DFT results

Calculations on amorphous Al0.8La0.2O1.5 on GaN with DFT-r2SCAN (remark: a learned potential made the glass) yield a density of the insulating layer of 3.72 g/cm³ and an insulator ε<sub>∞</sub> of 2.94.
With DFT-r2SCAN, we obtain for the a-Nb<sub>0.8</sub>Er<sub>0.2</sub>O<sub>2.3</sub>/gallium nitride interface (remark: a learned potential made the glass) a density of the insulating layer of 4.31 g/cm³ and an insulator ε<sub>∞</sub> of 3.59.
Calculations on the a-Hf<sub>0.7</sub>Y<sub>0.3</sub>O<sub>1.85</sub>/gallium nitride interface with DFT-r2SCAN (remark: a learned potential made the glass) yield a density of the insulating layer of 7.86 g/cm³ and an insulator ε<sub>∞</sub> of 4.01.
With DFT-r2SCAN, we obtain for the a-Al<sub>0.7</sub>Zr<sub>0.3</sub>O<sub>1.65</sub>/gallium nitride interface (remark: a learned potential made the glass) a density of the insulating layer of 3.71 g/cm³ and an insulator ε<sub>∞</sub> of 3.22.
With DFT-r2SCAN, we obtain for the a-SiO<sub>1.22</sub>N<sub>0.52</sub>/gallium nitride interface (remark: a learned potential made the glass) a density of the insulating layer of 2.41 g/cm³ and an insulator ε<sub>∞</sub> of 2.59.
With DFT-r2SCAN, we obtain for the a-Y<sub>0.7</sub>Mg<sub>0.3</sub>O<sub>1.35</sub>/4H-SiC interface (remark: a learned potential made the glass) a density of the insulating layer of 4.52 g/cm³ and an insulator ε<sub>∞</sub> of 3.58.
Calculations on the a-Al<sub>0.8</sub>Ho<sub>0.2</sub>O<sub>1.5</sub>/gallium nitride interface with DFT-r2SCAN (remark: a learned potential made the glass) yield a density of the insulating layer of 4.21 g/cm³ and an insulator ε<sub>∞</sub> of 2.87.
With DFT-r2SCAN, we obtain for amorphous Al0.5Be0.5O1.07N0.12 on GaN (remark: a learned potential made the glass) a density of the insulating layer of 2.64 g/cm³ and an insulator ε<sub>∞</sub> of 2.74.
With DFT-r2SCAN, we obtain for the a-NbTaO<sub>5</sub>/4H-SiC interface (remark: a learned potential made the glass) a density of the insulating layer of 5.04 g/cm³ and an insulator ε<sub>∞</sub> of 3.92.
With DFT-r2SCAN, we obtain for the a-Al<sub>0.9</sub>Si<sub>0.1</sub>O<sub>1.55</sub>/gallium nitride interface (remark: a learned potential made the glass) a density of the insulating layer of 2.67 g/cm³ and an insulator ε<sub>∞</sub> of 2.49.
With DFT-r2SCAN, we obtain for the a-Ga<sub>2</sub>Zr<sub>2</sub>O<sub>7</sub>/4H-SiC interface (remark: a learned potential made the glass) a density of the insulating layer of 4.96 g/cm³ and an insulator ε<sub>∞</sub> of 3.83.
Calculations on the a-Er<sub>2</sub>Si<sub>2</sub>O<sub>7</sub>/4H-SiC interface with DFT-r2SCAN (remark: a learned potential made the glass) yield a density of the insulating layer of 5.60 g/cm³ and an insulator ε<sub>∞</sub> of 2.96.
Calculations on the a-CaHfO<sub>3</sub>/4H-SiC interface with DFT-r2SCAN (remark: a learned potential made the glass) yield a density of the insulating layer of 5.96 g/cm³ and an insulator ε<sub>∞</sub> of 3.48.
With DFT-r2SCAN, we obtain for the a-Al<sub>0.6</sub>Mg<sub>0.4</sub>O<sub>1.3</sub>/gallium nitride interface (remark: a learned potential made the glass) a density of the insulating layer of 2.86 g/cm³ and an insulator ε<sub>∞</sub> of 2.67.
With DFT-r2SCAN, we obtain for the a-La<sub>0.8</sub>B<sub>0.2</sub>O<sub>1.5</sub>/4H-SiC interface (remark: a learned potential made the glass) a density of the insulating layer of 5.76 g/cm³ and an insulator ε<sub>∞</sub> of 3.98.
With DFT-r2SCAN, we obtain for the a-AlO<sub>1.09</sub>N<sub>0.27</sub>/4H-SiC interface (remark: a learned potential made the glass) a density of the insulating layer of 2.88 g/cm³ and an insulator ε<sub>∞</sub> of 2.95.